Computed values

| crystal | symmetry | case | method | remark | result |
|---|---|---|---|---|---|
| cubic yttrium sesquioxide | - | vacant yttrium site (Va$_{\mathrm{Y}}$), on the Y site with 6 O neighbours at a mean 2.28 Å, net spin 1 μB at charge 0 and 0 μB at charge -1 | DD-r²SCAN | one charge is never the lowest (negative U); such values missed their lab check | Franck–Condon energy E$_{FC}$ in final charge state 0, from the ground-state geometry of initial charge state -1 1.63 eV; Huang–Rhys factor S for relaxation in charge state 0 from the geometry of charge state -1 39; ħΩ (charge 0, 0/-1 configuration coordinate) 38 meV; Franck–Condon energy E$_{FC}$ in final charge state -1, from the ground-state geometry of initial charge state 0 1.67 eV; Huang–Rhys factor S for relaxation in charge state -1 from the geometry of charge state 0 41; ħΩ (charge -1, 0/-1 configuration coordinate) 37 meV |
| α-aluminum(III) oxide | R$\bar{3}$c | zirconium substitutional on aluminum (Zr$_{\mathrm{Al}}$), net spin 0 μB at charge +1 and 1 μB at charge 0 | HISS | such values missed their lab check | Franck–Condon energy E$_{FC}$ in final charge state +1, from the ground-state geometry of initial charge state 0 1.23 eV; Huang–Rhys factor S for relaxation in charge state +1 from the geometry of charge state 0 15; ħΩ (charge +1, +1/0 configuration coordinate) 76 meV; Franck–Condon energy E$_{FC}$ in final charge state 0, from the ground-state geometry of initial charge state +1 1.24 eV; Huang–Rhys factor S for relaxation in charge state 0 from the geometry of charge state +1 15; ħΩ (charge 0, +1/0 configuration coordinate) 74 meV |
| rhombohedral lanthanum aluminium oxide | - | vacant aluminum site (Va$_{\mathrm{Al}}$), net spin 1 μB at charge 0 and 0 μB at charge -1 | HISS | the same atoms are lower as another defect; one charge is never the lowest (negative U); such values missed their lab check | Franck–Condon energy E$_{FC}$ in final charge state 0, from the ground-state geometry of initial charge state -1 1.59 eV; Huang–Rhys factor S for relaxation in charge state 0 from the geometry of charge state -1 60; ħΩ (charge 0, 0/-1 configuration coordinate) 23 meV; Franck–Condon energy E$_{FC}$ in final charge state -1, from the ground-state geometry of initial charge state 0 1.75 eV; Huang–Rhys factor S for relaxation in charge state -1 from the geometry of charge state 0 52; ħΩ (charge -1, 0/-1 configuration coordinate) 30 meV |
| wurtzite gallium mononitride | P6$_{3}$mc | indium–nitrogen complex (In$_{\mathrm{Ga}}$–N$_{\mathrm{i}}$), net spin 1 μB at charge +2 and 2 μB at charge +1 | r2SCAN meta-GGA | the pair isn't bound at some charges; one charge would lose its carrier to a band; from an extrapolated curve; such values missed their lab check | Franck–Condon energy E$_{FC}$ in final charge state +2, from the ground-state geometry of initial charge state +1 0.59 eV; Huang–Rhys factor S for relaxation in charge state +2 from the geometry of charge state +1 16 |
| beta-trisilicon tetranitride | P6$_{3}$/m | carbon–carbon complex (C$_{\mathrm{Si}}$–C$_{\mathrm{Si}}$), net spin 0 μB at charge 0 and 1 μB at charge -1, in a metastable form at charge 0 | HSE06 hybrid DFT | one charge is never the lowest (negative U); the pair isn't bound at some charges; such values missed their lab check | Franck–Condon energy E$_{FC}$ in final charge state 0, from the ground-state geometry of initial charge state -1 0.93 eV; Huang–Rhys factor S for relaxation in charge state 0 from the geometry of charge state -1 10; ħΩ (charge 0, 0/-1 configuration coordinate) 85 meV; Franck–Condon energy E$_{FC}$ in final charge state -1, from the ground-state geometry of initial charge state 0 0.84 eV; Huang–Rhys factor S for relaxation in charge state -1 from the geometry of charge state 0 9.5; ħΩ (charge -1, 0/-1 configuration coordinate) 80 meV |
| zinc-blende boron nitride | - | boron self-interstitial (B$_{\mathrm{i}}$), net spin 1 μB at charge +2 and 0 μB at charge +1 | r2SCAN meta-GGA | one charge is never the lowest (negative U); such values missed their lab check | Franck–Condon energy E$_{FC}$ in final charge state +2, from the ground-state geometry of initial charge state +1 1.13 eV; Franck–Condon energy E$_{FC}$ in final charge state +1, from the ground-state geometry of initial charge state +2 2.59 eV |
| rutile (titanium(IV) oxide) | - | rhenium substitutional on titanium (Re$_{\mathrm{Ti}}$), net spin 1 μB at charge +2 and 2 μB at charge +1, in a metastable form at charge +1 | r2SCAN meta-GGA | depends on the cell's size; from an extrapolated curve; such values missed their lab check | Franck–Condon energy E$_{FC}$ in final charge state +1, from the ground-state geometry of initial charge state +2 0.64 eV; Huang–Rhys factor S for relaxation in charge state +1 from the geometry of charge state +2 12 |
| alpha-quartz silicon(IV) oxide | - | tin–vacancy complex (Sn$_{\mathrm{Si}}$–Va$_{\mathrm{Si}}$), net spin 0 μB at charge -2 and 1 μB at charge -3 | r2SCAN meta-GGA | the same atoms are lower as another defect; a lower electronic state was found; it has rearranged away from the named sites; one charge is never the lowest (negative U); an unsure charge correction; from an extrapolated curve; such values missed their lab check | Franck–Condon energy E$_{FC}$ in final charge state -3, from the ground-state geometry of initial charge state -2 3.39 eV |
| beta-Ga2O3 | C2/m | P on O's site, on the O site with 3 Ga neighbours at a mean 1.91 Å, net spin 0 μB at charge +1 and 1 μB at charge 0, in a metastable form at charge +1 | HISS | a lower electronic state was found; one charge is never the lowest (negative U); from an extrapolated curve; such values missed their lab check | Franck–Condon energy E$_{FC}$ in final charge state 0, from the ground-state geometry of initial charge state +1 2.75 eV |
| baddeleyite-type hafnium(IV) oxide | - | titanium–nitrogen complex (Ti$_{\mathrm{Hf}}$–N$_{\mathrm{i}}$), net spin 0 μB at charge +3 and 1 μB at charge +2, in a metastable form at charge +2 | DD-r²SCAN | it has rearranged away from the named sites; such values missed their lab check | Franck–Condon energy E$_{FC}$ in final charge state +3, from the ground-state geometry of initial charge state +2 1.09 eV; Huang–Rhys factor S for relaxation in charge state +3 from the geometry of charge state +2 22; ħΩ (charge +3, +3/+2 configuration coordinate) 44 meV; Franck–Condon energy E$_{FC}$ in final charge state +2, from the ground-state geometry of initial charge state +3 1.13 eV; Huang–Rhys factor S for relaxation in charge state +2 from the geometry of charge state +3 24; ħΩ (charge +2, +3/+2 configuration coordinate) 42 meV |
| wurtzite zinc monoxide | P6$_{3}$mc | arsenic substitutional on zinc (As$_{\mathrm{Zn}}$), net spin 1 μB at charge +2 and 0 μB at charge +1 | r2SCAN meta-GGA | one charge is never the lowest (negative U); from an extrapolated curve; such values missed their lab check | Franck–Condon energy E$_{FC}$ in final charge state +2, from the ground-state geometry of initial charge state +1 1.13 eV; Franck–Condon energy E$_{FC}$ in final charge state +1, from the ground-state geometry of initial charge state +2 1.04 eV |
| Si2N2O | Cmc21 | Cu on Si's site, net spin 1 μB at charge -2 and 0 μB at charge -3 | HISS | such values missed their lab check | Franck–Condon energy E$_{FC}$ in final charge state -2, from the ground-state geometry of initial charge state -3 0.87 eV; Huang–Rhys factor S for relaxation in charge state -2 from the geometry of charge state -3 18; ħΩ (charge -2, -2/-3 configuration coordinate) 40 meV; Franck–Condon energy E$_{FC}$ in final charge state -3, from the ground-state geometry of initial charge state -2 0.77 eV; Huang–Rhys factor S for relaxation in charge state -3 from the geometry of charge state -2 17; ħΩ (charge -3, -2/-3 configuration coordinate) 35 meV |